Q: What does LAK on r2SCAN geometries give for an O atom (bonded to 3 Ga; 3.09 Å from the defect) at an O vacancy (charge +2; the missing O was bonded to 1 In, 1 Ga and 1 Zn; nearest metals In at 2.2 Å, Ga at 2.5 Å, Zn at 2.7 Å, Zn at 3.0 Å and Ga at 3.8 Å) in amorphous indium gallium zinc oxide with an atomic ratio of In:Ga:Zn = 1:3:2 (remark: such values missed their lab check; a learned potential made the glass; includes a lasting rearrangement of the glass)?
A: The ¹⁷O quadrupole coupling constant (C_Q) is 5.49 MHz.

Q: What does HSE06 on r2SCAN geometries give for an O atom (bonded to 4 Zn; 2.77 Å from the defect) at an O vacancy holding one H (charge +1; as H on metal; the missing O was bonded to 1 Ga and 2 Zn; nearest metals Ga at 1.9 Å, Zn at 2.0 Å, Zn at 2.6 Å, Zn at 2.8 Å and Zn at 2.9 Å) in amorphous ternary oxide containing gallium and zinc in a mole ratio of 1 to 5 (remark: such values missed their lab check; a learned potential made the glass; includes a lasting rearrangement of the glass)?
A: The ¹⁷O quadrupole coupling constant (C_Q) is -2.11 MHz.

Q: What does HSE06 on r2SCAN geometries give for an O atom (bonded to 4 In; to 3 In without the defect; 2.90 Å from the defect) at interstitial H (charge +1; as a hydroxyl; nearest metals In at 2.5 Å, In at 2.6 Å, In at 2.8 Å, In at 2.9 Å and In at 2.9 Å) in amorphous In-Ga-Zn oxide (In:Ga:Zn = 10:1:1) (remark: such values missed their lab check; a learned potential made the glass; the structure isn't a minimum in HSE06; includes a lasting rearrangement of the glass)?
A: The ¹⁷O quadrupole coupling constant (C_Q) is -3.39 MHz.

Task: estimate the HSE06 on r2SCAN geometries result for an O atom (bonded to 1 In and 2 Zn at 1.87 to 2.08 Å) in amorphous InGaZnO4 of low density (5.53 g/cm³) (defect-free, quenched sample 8) (remark: such values missed their lab check; a learned potential made the glass).
Answer: ¹⁷O quadrupole coupling constant (C_Q) 4.59 MHz

Q: What does DFT-r2SCAN give for an O atom (bonded to 1 In and 3 Zn; 3.03 Å from the defect) at an O vacancy (charge +2; the missing O was bonded to 1 In and 2 Ga; nearest metals In at 2.2 Å, Ga at 3.0 Å, Ga at 3.0 Å, Zn at 3.1 Å and Ga at 3.4 Å) in amorphous In-Ga-Zn oxide (In:Ga:Zn = 1:1:2) (remark: such values missed their lab check; a learned potential made the glass)?
A: The ¹⁷O quadrupole coupling constant (C_Q) is -1.65 MHz and the asymmetry ηQ of the quadrupole coupling tensor is 0.68.

Task: estimate the HSE06 on r2SCAN geometries result for an O atom (bonded to 3 In and 1 Zn at 2.10 to 2.19 Å) in amorphous In-Ga-Zn oxide (In:Ga:Zn = 2:2:1) (defect-free, quenched sample 8) (remark: such values missed their lab check; a learned potential made the glass).
Answer: ¹⁷O quadrupole coupling constant (C_Q) 1.60 MHz

Q: What does r2SCAN with semicore states give for an O atom (bonded to 3 In and 1 Zn at 1.94 to 2.14 Å) in amorphous ternary oxide containing indium and zinc in a mole ratio of 2 to 1 (defect-free, quenched sample 2) (remark: such values missed their lab check; a learned potential made the glass)?
A: The ¹⁷O quadrupole coupling constant (C_Q) is -1.14 MHz.

Q: What does HSE06 on r2SCAN geometries give for an O atom (bonded to 1 In and 3 Zn; 3.28 Å from the defect) at an O vacancy (charge +2; the missing O was bonded to 2 In and 2 Zn; nearest metals In at 1.8 Å, Zn at 2.2 Å, Zn at 2.5 Å, In at 2.9 Å and Zn at 3.2 Å) in amorphous ternary oxide containing indium and zinc in a mole ratio of 1 to 5 (remark: such values missed their lab check; a learned potential made the glass)?
A: The ¹⁷O quadrupole coupling constant (C_Q) is 2.98 MHz.

Q: What does DFT-r2SCAN give for an O atom (bonded to 2 In and 1 Ga; 3.04 Å from the defect) at an O vacancy holding one H (charge +1; as H on metal; the missing O was bonded to 2 In and 1 Ga; nearest metals In at 2.0 Å, In at 2.1 Å, Ga at 3.0 Å, In at 3.3 Å and Zn at 3.3 Å) in amorphous In-Ga-Zn oxide (In:Ga:Zn = 1:2:1) (remark: such values missed their lab check; a learned potential made the glass)?
A: The ¹⁷O quadrupole coupling constant (C_Q) is 5.48 MHz and the asymmetry ηQ of the quadrupole coupling tensor is 0.51.

Q: What does DFT-r2SCAN give for an O atom (bonded to 3 In at 2.04 to 2.11 Å) in amorphous In-Ga-Zn oxide (In:Ga:Zn = 4:1:1) (defect-free, quenched sample 4) (remark: such values missed their lab check; a learned potential made the glass)?
A: The ¹⁷O quadrupole coupling constant (C_Q) is 6.07 MHz and the asymmetry ηQ of the quadrupole coupling tensor is 0.64.

Q: What does HSE06 on r2SCAN geometries give for an O atom (bonded to 1 In and 2 Zn; 3.31 Å from the defect) at interstitial H (charge -1; as a hydroxyl; nearest metals Ga at 2.5 Å, Zn at 2.7 Å, In at 2.8 Å, Ga at 3.4 Å and Zn at 3.6 Å) in amorphous indium gallium zinc oxide with an atomic ratio of In:Ga:Zn = 1:1:4 (remark: such values missed their lab check; a learned potential made the glass; metals trap two of the electrons, and in HSE06 such forms are almost never as stable as charge +1; includes a lasting rearrangement of the glass)?
A: The ¹⁷O quadrupole coupling constant (C_Q) is 4.30 MHz.

Q: What does DFT-r2SCAN give for an O atom (bonded to 1 In, 1 Ga and 1 Zn; 3.39 Å from the defect) at interstitial H (charge -1; as a hydroxyl; nearest metals Ga at 2.5 Å, Ga at 2.7 Å, In at 2.8 Å, In at 3.0 Å and Ga at 3.2 Å) in amorphous indium gallium zinc oxide with an atomic ratio of In:Ga:Zn = 2:3:1 (remark: such values missed their lab check; a learned potential made the glass; it may ionize in a larger cell; metals trap two of the electrons, and in HSE06 such forms are almost never as stable as charge +1)?
A: The ¹⁷O quadrupole coupling constant (C_Q) is 3.47 MHz and the asymmetry ηQ of the quadrupole coupling tensor is 0.16.

Task: estimate the DFT-r2SCAN result for an O atom (bonded to 2 In and 2 Zn; 3.09 Å from the defect) at an O vacancy holding one H (charge -1; as H on metal; the missing O was bonded to 1 In and 3 Zn; nearest metals In at 1.4 Å, Zn at 1.8 Å, Zn at 2.1 Å, Zn at 2.7 Å and Zn at 3.3 Å) in amorphous In-Zn oxide (In:Zn = 1:3) (remark: such values missed their lab check; a learned potential made the glass; it may ionize in a larger cell; metals trap two of the electrons, and in HSE06 such forms are almost never as stable as charge +1; the sign means little, as η is near 1).
Answer: ¹⁷O quadrupole coupling constant (C_Q) -1.52 MHz and asymmetry ηQ of the quadrupole coupling tensor 0.91

Q: What does r2SCAN with semicore states give for an O atom (bonded to 3 In and 1 Zn at 2.11 to 2.14 Å) in amorphous indium gallium zinc oxide with an atomic ratio of In:Ga:Zn = 5:1:6 (defect-free, quenched sample 4) (remark: such values missed their lab check; a learned potential made the glass)?
A: The ¹⁷O quadrupole coupling constant (C_Q) is -3.68 MHz.

Task: estimate the LAK on r2SCAN geometries result for an O atom (bonded to 3 In and 1 Ga; to 2 In and 1 Ga without the defect; 3.36 Å from the defect) at an O vacancy holding two H (charge +2; as one H on metal and a hydroxyl; the missing O was bonded to 2 In and 1 Ga; nearest metals Ga at 1.9 Å, In at 2.3 Å, In at 2.3 Å, Ga at 3.6 Å and In at 3.7 Å) in amorphous In-Ga oxide (In:Ga = 1:1) (remark: such values missed their lab check; a learned potential made the glass).
Answer: ¹⁷O quadrupole coupling constant (C_Q) -1.72 MHz

Task: estimate the r2SCAN with semicore states result for an O atom (bonded to 4 In at 2.06 to 2.27 Å) in amorphous In2O3 (defect-free, quenched sample 3) (remark: such values missed their lab check; a learned potential made the glass).
Answer: ¹⁷O quadrupole coupling constant (C_Q) 2.33 MHz

Q: What does LAK on r2SCAN geometries give for an O atom (bonded to 2 In and 2 Zn; 3.29 Å from the defect) at interstitial H (charge +1; as a hydroxyl; nearest metals Zn at 2.3 Å, Zn at 2.5 Å, In at 2.6 Å, Zn at 2.9 Å and In at 2.9 Å) in amorphous In-Zn oxide (In:Zn = 1:1) (remark: such values missed their lab check; a learned potential made the glass)?
A: The ¹⁷O quadrupole coupling constant (C_Q) is 3.32 MHz.

Q: What does DFT-r2SCAN give for an O atom (bonded to 1 In and 2 Zn at 1.89 to 2.05 Å) in amorphous indium gallium zinc oxide with an atomic ratio of In:Ga:Zn = 1:3:6 (defect-free, quenched sample 4) (remark: such values missed their lab check; a learned potential made the glass; the sign means little, as η is near 1)?
A: The ¹⁷O quadrupole coupling constant (C_Q) is -3.72 MHz and the asymmetry ηQ of the quadrupole coupling tensor is 1.

Q: What does DFT-r2SCAN give for an O atom (bonded to 1 In, 1 Ga and 1 Zn; 2.46 Å from the defect) at interstitial H (charge -1; as H on metal; nearest metals In at 1.8 Å, In at 1.9 Å, Ga at 2.8 Å, In at 3.4 Å and Ga at 3.5 Å) in amorphous In-Ga-Zn oxide (In:Ga:Zn = 2:1:1) (remark: such values missed their lab check; a learned potential made the glass; usually not the lowest form at this charge)?
A: The ¹⁷O quadrupole coupling constant (C_Q) is 4.09 MHz and the asymmetry ηQ of the quadrupole coupling tensor is 0.83.

Task: estimate the LAK on r2SCAN geometries result for an O atom (bonded to 3 Ga; 2.54 Å from the defect) at an O vacancy holding one H (charge +1; as H on metal; the missing O was bonded to 3 Ga; nearest metals Ga at 1.8 Å, Ga at 1.8 Å, Ga at 2.2 Å, Ga at 3.5 Å and Ga at 3.9 Å) in amorphous ternary oxide containing indium and gallium in a mole ratio of 1 to 5 (remark: such values missed their lab check; a learned potential made the glass).
Answer: ¹⁷O quadrupole coupling constant (C_Q) 5.63 MHz

Q: What does HSE06 on r2SCAN geometries give for an O atom (neighbours Ga at 1.78 Å (which has 4 O), Ga at 1.85 Å (4 O), In at 2.16 Å (6 O); 2.92 Å from the defect) at an O vacancy (charge +2; the missing O was bonded to 1 In and 2 Ga; nearest metals Ga at 2.6 Å, In at 2.7 Å, Ga at 2.8 Å, Zn at 3.3 Å and Ga at 3.3 Å) in amorphous indium gallium zinc oxide with an atomic ratio of In:Ga:Zn = 2:1:2 (remark: such values missed their lab check; a learned potential made the glass)?
A: The ¹⁷O quadrupole coupling constant (C_Q) is -4.35 MHz and the asymmetry ηQ of the quadrupole coupling tensor is 0.55.

Q: What does HSE06 on r2SCAN geometries give for an O atom (bonded to 2 Ga and 2 Zn; 2.71 Å from the defect) at an O vacancy holding one H (charge -1; as H on metal; the missing O was bonded to 2 In and 2 Zn; nearest metals In at 2.1 Å, Zn at 2.2 Å, Zn at 2.3 Å, In at 2.4 Å and In at 2.8 Å) in amorphous In-Ga-Zn oxide (In:Ga:Zn = 4:2:3) (remark: such values missed their lab check; a learned potential made the glass; it may ionize in a larger cell; metals trap two of the electrons, and in HSE06 such forms are almost never as stable as charge +1)?
A: The ¹⁷O quadrupole coupling constant (C_Q) is -3.24 MHz.

Task: estimate the DFT-r2SCAN result for an O atom (bonded to 2 In, 1 Ga and 1 Zn; 2.87 Å from the defect) at an O vacancy (charge 0; the missing O was bonded to 1 In and 2 Ga; nearest metals Ga at 1.6 Å, In at 1.7 Å, Ga at 2.4 Å, Zn at 2.6 Å and In at 3.4 Å) in amorphous indium gallium zinc oxide with an atomic ratio of In:Ga:Zn = 3:1:1 (remark: such values missed their lab check; a learned potential made the glass).
Answer: ¹⁷O quadrupole coupling constant (C_Q) 3.14 MHz and asymmetry ηQ of the quadrupole coupling tensor 0.73

Task: estimate the DFT-r2SCAN result for an O atom (bonded to 3 In and 1 Zn; 2.91 Å from the defect) at an O vacancy (charge 0; the missing O was bonded to 1 In, 1 Ga and 2 Zn; nearest metals Ga at 1.7 Å, In at 1.9 Å, Zn at 2.4 Å, Zn at 2.9 Å and Zn at 2.9 Å) in amorphous indium gallium zinc oxide with an atomic ratio of In:Ga:Zn = 3:1:2 (remark: such values missed their lab check; a learned potential made the glass; includes a lasting rearrangement of the glass).
Answer: ¹⁷O quadrupole coupling constant (C_Q) 2.52 MHz and asymmetry ηQ of the quadrupole coupling tensor 0.51